Crystal & Space group & System & Functional & Remark & Result \\
\hline
polar orthorhombic HfO$_{2}$ & No. 29 & complex of a scandium dopant on a hafnium site and a silicon dopant on a hafnium site (ScHf–SiHf), charge -2, spin 1/2, about C1 symmetry, nucleus: O with 1 Si at 1.69 Å, 1 Sc at 2.13 Å and 1 Hf at 2.17 Å, 1.69 Å from the atom with the most spin & r²SCAN on HSE06 geometries & the electron may be partly the host's own & net spin on the atom (in its Voronoi cell) 0.050 electrons \\
HfSiO4 & I41/amd & Ge on Hf's site, charge +1, spin 1/2, about C1 symmetry, nucleus: Hf with 8 O at 2.06 to 2.37 Å, 2.16 Å from the atom with the most spin & DD-PBE0 on HSE06 geometries & - & net spin on the atom (in its Voronoi cell) -0.011 electrons \\
4H-SiC & P63mc & Si on C's site next to Ti on Si's site, 4H polytype, charge +1, spin 1/2, on the quasi-cubic site of C and the quasi-cubic site of Si, about C3v symmetry, nucleus: Ti with 4 C at 1.97 to 2.16 Å and 4 Si at 2.49 to 2.57 Å, part of the defect, 2.49 Å from the atom with the most spin & r²SCAN on HSE06 geometries & - & net spin on the atom (in its Voronoi cell) 0.192 electrons \\
C & No. 227 & complex of substitutional arsenic and substitutional nitrogen (AsC–NC), charge +1, spin 1/2, about Cs symmetry, nucleus: C with 4 C at 1.49 to 1.55 Å, 1.49 Å from the atom with the most spin & r²SCAN on HSE06 geometries & - & net spin on the atom (in its Voronoi cell) -0.010 electrons \\
hexagonal La$_{2}$O$_{3}$ & No. 164 & complex of a nitrogen dopant on an oxygen site and a silicon dopant on a lanthanum site (NO–SiLa), charge +3, spin 1/2, on the O site with 4 La at a mean 2.39 Å, about C1 symmetry, nucleus: Si with 3 O at 1.63 to 1.64 Å and 1 N at 1.82 Å, part of the defect, 1.82 Å from the atom with the most spin & DD-PBE0 on HSE06 geometries & - & net spin on the atom (in its Voronoi cell) 0.006 electrons \\
diamond-cubic Ge & No. 227 & substitutional copper (CuGe), at the measured lattice, charge -2, spin 1/2, about Cs symmetry, nucleus: Ge with 4 Ge at 2.45 to 2.47 Å, 5.95 Å from the atom with the most spin, mean of 2 alike & PBEsol on HSE06 geometries & probably depends on the cell's size; sensitive to the k-mesh & net spin on the atom (in its Voronoi cell) 0.033 electrons \\
c-Si & - & complex of substitutional indium and a chromium interstitial (In$_\text{Si}$–Cr$_\text{i}$), charge 0, spin 5/2, about C3v symmetry, nucleus: Si with 4 Si at 2.35 to 2.36 Å, 4.5 Å from the atom with the most spin, mean of 3 alike & PBEsol on HSE06 geometries & - & net spin on the atom (in its Voronoi cell) 0.011 electrons \\
monoclinic ZrO$_{2}$ & No. 14 & complex of a niobium dopant on a zirconium site and a fluorine interstitial (Nb$_\text{Zr}$–F$_\text{i}$), charge +1, spin 1/2, about C1 symmetry, nucleus: Nb with 7 O at 1.91 to 2.33 Å, part of the defect, 3.91 Å from the atom with the most spin & DD-PBE0 on HSE06 geometries & a lower, rearranged state exists & net spin on the atom (in its Voronoi cell) 0.000 electrons \\
rutile SnO2 & P42/mnm & Al on Sn's site next to Sb on Sn's site, charge +1, spin 1/2, about C1 symmetry, nucleus: Sn with 6 O at 2.03 to 2.22 Å, 2.22 Å from the atom with the most spin, the higher in isotropic coupling's size of 2 such & DD-PBE0 on HSE06 geometries & - & net spin on the atom (in its Voronoi cell) -0.006 electrons \\
α-quartz SiO$_{2}$ & No. 154 & complex of a carbon dopant on an oxygen site and a zirconium dopant on a silicon site (CO–ZrSi), charge +1, spin 1/2, about C1 symmetry, nucleus: C with 1 O at 1.35 Å, 1 Si at 1.82 Å and 1 Zr at 2.13 Å, part of the defect and with the most spin & r²SCAN on HSE06 geometries & a lower, rearranged state exists & net spin on the atom (in its Voronoi cell) 0.631 electrons \\
cubic GaAs & - & complex of an arsenic antisite on the gallium site and a beryllium dopant on a gallium site (AsGa–BeGa), charge 0, spin 1/2, about Cs symmetry, nucleus: Ga with 4 As at 2.45 to 2.46 Å, 10.14 Å from the atom with the most spin & r²SCAN on HSE06 geometries & - & net spin on the atom (in its Voronoi cell) 0.011 electrons \\
β-Si3N4 & P63/m & P on Si's site next to Ti on Si's site, charge 0, spin 1/2, about C1 symmetry, nucleus: Si with 4 N at 1.67 to 1.76 Å, 2.95 Å from the atom with the most spin & DFT-HSE06 & - & net spin on the atom (in its Voronoi cell) 0.005 electrons; net s spin on the atom (in its PAW sphere) 0.002 electrons; net p spin on the atom (in its PAW sphere) 0.002 electrons; net d spin on the atom (in its PAW sphere) 0.002 electrons \\
zinc blende Si$_{0.5}$Ge$_{0.5}$ & - & vanadium interstitial, an ordered alloy, charge +1, spin 2, about Td symmetry, nucleus: V with 4 Si at 2.51 Å and 6 Ge at 2.80 to 2.82 Å, part of the defect and with the most spin & PBEsol on HSE06 geometries & the ground state is unsure; not a gapped ground state in this method & net spin on the atom (in its Voronoi cell) 2.213 electrons \\
HfZrO4 & Pc & La on Hf's site next to Ta on Hf's site, polar orthorhombic phase, Hf and Zr in alternate (001) planes, charge -1, spin 1/2, about C1 symmetry, nucleus: La with 8 O at 2.22 to 2.96 Å, part of the defect, 3.79 Å from the atom with the most spin & PBEsol on HSE06 geometries & - & net spin on the atom (in its Voronoi cell) 0.010 electrons \\
cubic InP & No. 216 & complex of a boron dopant on an indium site and a hydrogen interstitial (B$_\text{In}$–H$_\text{i}$), charge 0, spin 1/2, about C3v symmetry, nucleus: P with 4 In at 2.55 to 2.56 Å, 4.02 Å from the atom with the most spin, mean of 3 alike & DD-PBE0 on HSE06 geometries & this charge is never the stable one & net spin on the atom (in its Voronoi cell) 0.025 electrons \\
wurtzite AlN & No. 186 & complex of a boron dopant on an aluminum site and a nitrogen vacancy (BAl–VN), charge +2, spin 1/2, about Cs symmetry, nucleus: Al with 4 N at 1.88 to 1.91 Å, 3.0 Å from the atom with the most spin, mean of 2 alike & PBEsol on HSE06 geometries & - & net spin on the atom (in its Voronoi cell) 0.005 electrons \\
tetragonal GeO$_{2}$ & - & scandium dopant on a germanium site (ScGe), charge 0, spin 1/2, about Cs symmetry, nucleus: Sc with 6 O at 1.96 to 2.16 Å, part of the defect, 2.16 Å from the atom with the most spin & DFT-HSE06 & - & net spin on the atom (in its Voronoi cell) -0.008 electrons; net s spin on the atom (in its PAW sphere) -0.001 electrons; net p spin on the atom (in its PAW sphere) -0.003 electrons; net d spin on the atom (in its PAW sphere) -0.008 electrons \\